First-principles data

When chlorine-site selenium (Se_Cl) (1-fold site) in PtTeCl₂ (space group P2₁/m) (1 of 16 replaced) is calculated with r²SCAN+rVV10, the total magnetization of the cell is 1 Bohr magnetons and the largest single-site spin moment (m_max) is 0.411 Bohr magnetons. When Sc4Cu3AuGa4 (space group Pm) is calculated with TM (remark: doubtful: it includes the strain energy of another functional's geometry), the alloy formation enthalpy from the Pnma parent compounds ScCuGa and ScAuGa is 5.791 meV atom⁻¹. When an atomically thin sheet of AlCrSe₃ (space group P2₁/m) (number of layers: 2) is calculated with r²SCAN+rVV10, the ionization potential is 5.97 eV. When Pd₂ScMg₂ (space group P3̄m1) is calculated with rev-vdW-DF2 (remark: doubtful: it includes the strain energy of another functional's geometry), the formation enthalpy is -0.62 eV atom⁻¹. When a (0001) slab of Sn₃Pd₂ (space group P6₃/mmc) (film 19.5 angstroms in thickness) is calculated with r²SCAN+SOC, the E_surf is 0.87 J/m^2. When a neutral silicon vacancy defect (Vac_Si) in Al₂CaSi₂ (space group P6₃/mmc) (simulation box of 30 atoms) is calculated with r2SCAN meta-GGA, the average outward movement of the atoms coordinating the defect site is -0.082 angstrom and the largest displacement of a host atom is 0.149 angstrom. When Hf₄SiN₃ (space group P6₃/mmc) is calculated with DFT (PBEsol), the electronic density of states near the Fermi level (within about 0.4 eV) is 0.363 states/eV per atom. We ran HISS on a (001) slab of BiPtCuS₃ (space group P2₁2₁2₁) (film 12.5 angstroms in thickness) and found that its ionization potential is 5.91 eV. We ran DD-RSH-CAM on a neutral Mg vacancy (site 3 of 3) in Mg3MoO6 (space group R3) (70-atom cell) and found that its theoretical max. energy gap near E_F is 2.565 eV, its theoretical energy gap between occupied and unoccupied states is 1.653 eV, its total magnetization of the cell is 2 Bohr magnetons and its largest single-site spin moment (m_max) is 0.631 Bohr magnetons. When Y substituting for Ba (site 1 of 2) in BaTiO3 (space group C2221) (1 in 6) is calculated with HSE06 hybrid DFT, the theoretical max. energy gap near E_F is 3.519 eV and the theoretical energy gap between occupied and unoccupied states is 0.000 eV. Experimentally, undoped BaTiO3 (tetragonal, P4mm) has a band gap of 3.2 eV. We ran r²SCAN+D3(BJ) on selenium-site sulfur (S_Se) (6-fold site) in As₄Se₃ (space group R3̄m) (1 of 21 replaced) and found that its length of lattice vector a is 3.738 angstrom, its cell parameter along the c axis is 39.61 angstrom, its ⟨d_NN⟩ (dopant site, 6-fold coordination) is 2.730 angstrom and its change in average atomic volume is -0.322 %. When a (101̄0) slab of NiSrSi₂ (space group R3̄m) (film 4.5 angstroms in thickness) is calculated with TM (remark: doubtful), the electronic density of states near the Fermi level (within about 0.2 eV) is 0.542 states/eV per atom. When a (001) slab of UPO₄Cl (space group Cmcm) (film 3.5 angstroms in thickness) is calculated with PBEsol+SOC, the EA is 4.82 eV. We ran TM on a slab model of the (101̄0) surface of Zr₈NO₂ (approximately 12 Å thick, indexed in the unit cell of the ordered structure) and found that its electronic density of states near the Fermi level (within about 0.2 eV) is 0.930 states/eV per atom. We ran HSE06 hybrid DFT on VZnMgO₄ (space group Imma) (remark: doubtful: the cells may differ in a second way, such as a distortion that only some of them made, so their differences needn't come from the stated change) and found that its theoretical band-gap energy is 2.27 eV. When tin-site gallium (Ga_Sn) (site 3 of 4) in Sn₄Si₄CGe₇ (space group Cm) (x_Ga = 25%) is calculated with DFT (PBEsol), the theoretical energy gap between occupied and unoccupied states is 0.000 eV. We ran r2SCAN meta-GGA on fluorine-site bromine (Br_F) in RbH₂OF (space group Pnma) (1 of 8 replaced) and found that its ΔE_sub is 2.49 eV. We ran HSE06 hybrid DFT on In substituting for Au in Pd9Au2Ag (space group P4/mmm) (25% In) and found that its electronic density of states near the Fermi level (within about 0.4 eV) is 0.693 states/eV per atom. When a neutral tellurium vacancy defect (Vac_Te) (site 3 of 4) in Cd₆MgSe₃Te₄ (space group R3m) (simulation box of 42 atoms) is calculated with HSE06 hybrid DFT, the average outward movement of the atoms coordinating the defect site is -0.162 angstrom and the largest displacement of a host atom is 1.267 angstrom. When ZrMgLi₂Se₄ (space group P2/m) is calculated with TASK, the harmonic average of the effective mass of holes over crystal directions is 0.504 m_e. We ran PBEsol+DMFT on Co₆BGe₂ (space group P6̄2m) and found that its largest long-lived d-shell local moment in the paramagnetic state is 0.502 Bohr magnetons and its largest equal-time local magnetic moment of any d shell is 1.485 Bohr magnetons. We ran DFT (PBEsol) on Al₃IrNbTa (space group P6₃mc) and found that its theoretical band-gap energy is 0.00 eV. We ran DFT (PBEsol) on a (010) slab of Fe₂Ti₄As₃ (space group Amm2) (film 16.6 angstroms in thickness) and found that its magnetic moment per atom is 0.32 μB/atom. When a slab model of the (001) surface of TiRbSe₂ (approximately 8 Å thick, indexed in the unit cell of the ordered structure) is calculated with BLYP, the magnetic moment per atom is 0.25 μB/atom. We ran DFT (PBEsol) on a neutral lead vacancy defect (Vac_Pb) (11-fold site) in Pb₄F₇I (space group Cmcm) (24-atom cell, chemical potentials of the pure elements) (remark: doubtful: the cell's symmetry or starting geometry may have kept it from a lower structure) and found that its energy of formation is 5.33 eV. When a neutral selenium self-interstitial (Seᵢ) in WTaSe₄ (space group P6̄m2) (simulation box of 24 atoms) is calculated with r²SCAN+rVV10 (remark: doubtful: the cells may differ in a second way, such as a distortion that only some of them made, so their differences needn't come from the stated change), the largest displacement of a host atom is 1.091 angstrom. When titanium-site cadmium (Cd_Ti) in cubic Laves phase Co₂Ti (1 of 8 replaced) is calculated with DFT-LDA (remark: doubtful: it includes the strain energy of another functional's geometry), the ΔE_sub is 1.52 eV. When Cu substituting for Co in CoGaGe (space group P4/nmm) (1 in 8) is calculated with DFT (PBEsol), the ΔE_sub is 0.85 eV. When a neutral titanium antisite on the iridium site (Ti_Ir) in Ir₂Ti₃Ge₃ (space group P6̄2m) (simulation box of 24 atoms) is calculated with DFT-LDA (remark: doubtful: the average over energy may be far from the value at the Fermi level itself, and can even change the other way), the electronic density of states near the Fermi level (within about 0.4 eV) is 0.717 states/eV per atom. When ordered Hf₀.₂₅Zr₀.₂₅Ti₀.₅Se₂ (space group C2/m) is calculated with rVV10, the min. optical phonon freq. at Γ (imag. as negative) is -87.76 1/cm. When silicon-site gallium (Ga_Si) in LaKSiSe₄ (space group P2₁) (1 of 4 replaced) is calculated with r²SCAN+rVV10, the theoretical max. energy gap near E_F is 2.157 eV and the theoretical energy gap between occupied and unoccupied states is 0.000 eV. When a neutral palladium vacancy defect (Vac_Pd) (site 1 of 2) in InPd₆Sb (space group P6̄m2) (24-atom cell, chemical potentials of the pure elements) is calculated with r2SCAN meta-GGA, the energy of formation is 0.94 eV.